PBE predicts that the (100) surface of Ge2Si [Pmn21] (8.0 Å film, hydrogen-capped) has a z_max − z_min of the non-H nuclei in the slab of 6.005 Å and a smallest separation between two non-hydrogen atoms of 2.410 Å.